Simulation summary

ωB97M-V/SMD//B3LYP-D4 with no outer waters gives the aqueous conversion of [La(SO4)(OH)(H2O)6] (distorted dodecahedral, singlet, ligand bound by 1 sulfuryl O) to [La(SO4)(OH)(H2O)3] (octahedral, singlet, ligand bound by 2 sulfuryl O) (balanced by liquid water; ligand, in any protonation state: sulfate) (remark: not checked against measurements) a change in standard Gibbs free energy at 25 °C of -4.4 kJ mol⁻¹.

r2SCAN-D4/SMD//B3LYP-D4 with no outer waters gives the aqueous conversion of [Cu(NH3)5(H2O)]³⁺ (octahedral, triplet) to [Cu(NH3)5(H2O)]³⁺ (octahedral, singlet) (remark: not checked against measurements) a change in standard Gibbs free energy at 25 °C of 17.9 kJ mol⁻¹.

LC-ωPBE-D3(BJ)/SMD//B3LYP-D4 with no outer waters gives the aqueous conversion of [Mn(H3SiO4)(OH)(H2O)4] (octahedral, sextet, ligand bound by 1 O, protonated at O ×3) to [Mn(H3SiO4)(OH)(H2O)3] (trigonal bipyramidal, sextet, ligand bound by 1 O, protonated at O ×3) (balanced by liquid water; ligand, in any protonation state: silicate) (remark: not checked against measurements) a change in standard Gibbs free energy at 25 °C of -4.5 kJ mol⁻¹.

PBE0-D3(BJ)/SMD//B3LYP-D4 with no outer waters predicts that the aqueous conversion of [Zn(C5H10NO2S)(H2O)3]⁺ (octahedral, singlet, ligand bound by 1 amine N, 1 carboxyl O and 1 thioether S) to [Zn(C5H10NO2S)(H2O)2]⁺ (square pyramidal, singlet, ligand bound by 1 amine N, 1 carboxyl O and 1 thioether S) (balanced by liquid water; ligand, in any protonation state: L-methioninate) (remark: not checked against measurements) has a change in standard Gibbs free energy at 25 °C of 0.6 kJ mol⁻¹.

r2SCAN-D4/SMD//B3LYP-D4 with no outer waters predicts that the aqueous conversion of [Sr(C2H4NO2)(OH)(H2O)6] (distorted dodecahedral, singlet, ligand bound by 1 carboxyl O) to [Sr(C2H4NO2)(OH)(H2O)4] (octahedral, singlet, ligand bound by 1 carboxyl O) (balanced by liquid water; ligand, in any protonation state: glycinate) (remark: not checked against measurements) has a change in standard Gibbs free energy at 25 °C of 13.7 kJ mol⁻¹.

LC-ωPBE-D3(BJ)/SMD//B3LYP-D4 with no outer waters gives the aqueous conversion of [Zr(C4H4O6)(OH)(H2O)4]⁺ (distorted pentagonal bipyramidal, singlet, ligand bound by 1 alcohol O and 1 carboxyl O, protonated at alcohol O and carboxyl O) to [Zr(C4H4O6)(OH)(H2O)3]⁺ (capped trigonal prismatic, singlet, ligand bound by 1 alcohol OH and 2 carboxyl O, protonated at alcohol O and coordinated alcohol O) (balanced by liquid water; ligand, in any protonation state: L-tartrate) (remark: not checked against measurements) a change in standard Gibbs free energy at 25 °C of 2.7 kJ mol⁻¹.

ωB97M-V/SMD//B3LYP-D4 with 12 explicit outer waters and a learned potential's vibrations predicts that the aqueous conversion of [Ti(C3H2O4)(H2O)4]⁺ (octahedral, doublet, ligand bound by 2 carboxyl O) to [Ti(C3H3O4)(OH)(H2O)4]⁺ (octahedral, doublet, ligand bound by 1 carboxyl O, protonated at carboxyl O) (balanced by liquid water; ligand, in any protonation state: malonate) (remark: not checked against measurements; unsure by about 10 kJ/mol) has a change in standard Gibbs free energy at 25 °C of 11.0 kJ mol⁻¹.

r2SCAN-D4/SMD//B3LYP-D4 with no outer waters predicts that the aqueous conversion of [Bi(C3H4N2)2(H2O)6]³⁺ (distorted dodecahedral, singlet, ligand bound by 2 ring N, protonated at ring N ×2) to [Bi(C3H4N2)2(H2O)5]³⁺ (pentagonal bipyramidal, singlet, ligand bound by 2 ring N, protonated at ring N ×2) (balanced by liquid water; ligand, in any protonation state: pyrazole) (remark: not checked against measurements) has a change in standard Gibbs free energy at 25 °C of -4.5 kJ mol⁻¹.

ωB97M-V/SMD//B3LYP-D4 with 12 explicit outer waters and a learned potential's vibrations gives the aqueous conversion of [Ce(O2)(H2O)7]²⁺ (tricapped trigonal prismatic, singlet, ligand bound by 2 O) to [Ce(O2)(H2O)6]²⁺ (dodecahedral, singlet, ligand bound by 2 O) (balanced by liquid water; ligand, in any protonation state: peroxide) (remark: not checked against measurements; unsure by about 10 kJ/mol) a change in standard Gibbs free energy at 25 °C of 22.0 kJ mol⁻¹.

LC-ωPBE-D3(BJ)/SMD//B3LYP-D4 with no outer waters gives the aqueous conversion of [Cu(C2H4NO2)(H2O)] (distorted T-shaped, singlet, ligand bound by 1 O on N and 1 carbonyl O, protonated at amide N) to [Cu(C2H4NO2)(H2O)2] (T-shaped, singlet, ligand bound by 1 amide N, protonated at O on N) (balanced by liquid water; ligand, in any protonation state: acetohydroxamate) (remark: not checked against measurements) a change in standard Gibbs free energy at 25 °C of 19.2 kJ mol⁻¹.

LC-ωPBE-D3(BJ)/SMD//B3LYP-D4 with no outer waters gives the aqueous conversion of [GeCl(OH)(H2O)2] (seesaw, singlet) to [GeCl(OH)] (bent, singlet) (stoichiometry completed with H₂O(l)) (remark: not checked against measurements) a change in standard Gibbs free energy at 25 °C of -1.6 kJ mol⁻¹.

r2SCAN-D4/SMD//B3LYP-D4 with no outer waters gives the aqueous conversion of [Ag(C2H8N2)(OH)] (distorted T-shaped, singlet, ligand bound by 2 amine N) to [Ag(C2H8N2)(OH)] (linear, singlet, ligand bound by 1 amine N) (ligand, in any protonation state: ethylenediamine) (remark: not checked against measurements) a change in standard Gibbs free energy at 25 °C of -5.3 kJ mol⁻¹.